DFT results

compound; space group; case; method; remark; highest-frequency Γ mode without LO–TO splitting [cm^-1]
In5P2As2Sb; #8; +0.8% strain applied along the [100] axis; PBEsol; without LO-TO splitting; 308
Cd5S2SeTe2; #119; -; r²SCAN; without LO-TO splitting; 259
FrLuTe2; #194; -; PBEsol; without LO-TO splitting; 153
Cu2ZrP2; #164; at the lattice parameters of Cu2ZrAs2; SOGGA11; without LO-TO splitting; 285